r2SCAN+rVV10 run on CdZnS2 in R32 finished: energy of formation = -0.71 eV/atom
r2SCAN+rVV10 run on C-type scandia finished: net moment = 0.00 μB/atom
r2SCAN+rVV10 run on Sc₃Mg₂S₅ in I4/mmm finished: net moment = 0.00 μB/atom
HSEsol run on delafossite cuprous aluminate in R3̄m finished: calculated band gap = 3.59 eV